Calculated properties

[r2SCAN] Sc3Ni2IrAl3 (P-62m): volume = 16 Å³ per atom
[r2SCAN+rVV10] Rb3Na3CdBr8 (R-3m): volume = 33 Å³ per atom
[r2SCAN] SrCuCrSe3 (P2_1/m): volume = 22 Å³ per atom
[r2SCAN+rVV10] Sr2HgSb2 (Cmc2_1): volume = 33 Å³ per atom
[r2SCAN+rVV10] Cs4USe4 (I-42m): volume = 44 Å³ per atom
[r2SCAN] SrCu3 (R-3m): volume = 20 Å³ per atom
[r2SCAN] Mn2Ga2Ge (C2/m): volume = 16 Å³ per atom
[r2SCAN] V4Zn (I4/mmm): volume = 14 Å³ per atom
[r2SCAN] ZrTi2Ni3PdAs4 (Pm): volume = 16 Å³ per atom
[r2SCAN] Mg3Ta2Al18 (Fd-3m): volume = 17 Å³ per atom
[r2SCAN] MgPd9In2 (P4/mmm): volume = 16 Å³ per atom
[r2SCAN+rVV10] SrCa2SnN (P4/mmm): volume = 25 Å³ per atom